When the reaction Zr* + F* + HBr(g) → ZrBr* + HF(g) at the added Zr atom (originally bonded to 6 F) on β-ZrF4(100) with one extra ZrF4 unit (1.54 nm² surface cell) is calculated with HSE06-D3(BJ)//r2SCAN+rVV10 (remark: not checked against measurements), the ligand-uptake reaction energy is 0.17 eV.

When the elementary step CHCHNH* → CHCHN* + H* at the Co/Si-terminated (110) surface of CoSi2 is calculated with optB88-vdW//rev-vdW-DF2 (remark: the same calculation in rev-vdW-DF2 missed its lab check), the E_TS − E_IS, with the adsorbed reactant as initial state is 1.47 eV.

We ran HISS on O vacancy in the vicinity of the a-Al2O3/a-ZrO2 interface (0.1 Å into the a-Al2O3 from interface 1) (remark: one site in one model; the defect moves or rebonds away from this site; a lower structure may be missing; the same calculation in HSE06 missed its lab check) and found that its defect level (+2/+1) above E_V of a-ZrO2 is 5.09 eV.

When an O atom (bonded to 2 Ga and 1 Zn; 3.29 Å from the defect) at an O vacancy (charge 0; the missing O was bonded to 2 Ga and 1 Zn; nearest metals Zn at 1.5 Å, Ga at 1.6 Å, Ga at 1.8 Å, Ga at 3.1 Å and Ga at 3.3 Å) in amorphous GaZnO_x (Ga/Zn = 2/1) is calculated with r²SCAN (remark: such values missed their lab check; a learned potential made the glass), the C_Q(¹⁷O) is -4.35 MHz and the electric field gradient asymmetry parameter is 0.73.